| compound | symmetry | functional | remark | incompressibility [GPa] |
|---|---|---|---|---|
| rhombohedral Mg3Ba3AsP2H3 | R3, no. 146 | DFT-PBEsol | - | 42 |
| tetragonal CuNbTiHf | P4mm, no. 99 | SevenNet-l3i5 (machine-learned potential) | doubtful: it relaxed to a cell whose proportions differ from the given one's by over 8% | 131 |
| monoclinic InCd2NaSe3S | Cm, no. 8 | DFT-PBEsol | - | 42 |
| Cu2CdSnSe2S2 | Fmm2 | BLYP | - | 47 |
| tetragonal Mg2PAt | I-42d, no. 122 | PET-MAD-S 1.6+D3(BJ) (machine-learned potential) | - | 30 |
| Mg3Ti2 | R-3m | SevenNet-l3i5 (machine-learned potential) | - | 55 |
| trigonal Co2CaO6 | P-31m, no. 162 | MACE-MPA-0 (machine-learned potential) | doubtful: it relaxed to a cell whose proportions differ from the given one's by over 8% | 100 |
| AlInGa2Sb3As | Cm | MACE-MPA-0 (machine-learned potential) | - | 48 |
| monoclinic LaSr2BaO4 | Cm, no. 8 | DFT-PBEsol | - | 97 |
| tetragonal Al3AgNiPt | P4mm, no. 99 | DFT-HSE06 | - | 142 |
| rhombohedral GaAl3YSr | R3m, no. 160 | DFT-HSE06 | - | 64 |
| hexagonal SnLaAl | P63/mmc, no. 194 | SevenNet-0 (machine-learned potential) | - | 56 |